First-principles data

Formula  Space group  Theory  Volume [Å³/atom]
RaSrDy4O8  Pmc21  PBE0  15.3
luzonite AlGa3As4  -  r2SCAN+rVV10  22.6
RbSH  P21/m, No. 11  r²SCAN  26.6
LaCN2F  Cmcm, No. 63  r²SCAN  13.3